Simulation summary

[B(C$_2$H$_3$O$_2$)(OH)$_2$](aq), trigonal planar, singlet, ligand bound by 1 carboxyl O; ligand, in any protonation state: acetate by B3LYP-D4/C-PCM with 12 explicit outer waters -> mean length of the B–O bonds to the ligand's carboxyl donors 1.419 angstrom, d$_{avg}$(B–OH) 1.357 angstrom, number of solute–H···OH₂ hydrogen bonds to the outer waters 1, number of H-bonds accepted from outer-shell waters 3